Calculated properties

PBEsol ΔSCF on r2SCAN geometries run on 2H-WSe2 in P63/mmc, P on Se's site next to Re on W's site, 2H polytype, at the measured lattice, charge 0, atom: Re with 1 P at 2.42 Å and 5 Se at 2.50 to 2.51 Å, part of the defect (remark: such values missed their lab check, which had only other elements; the frozen core may make Re's shifts too large) finished: Re 4f core-level binding energy shift relative to substitutional Re on the W site in charge state +1 = -0.53 eV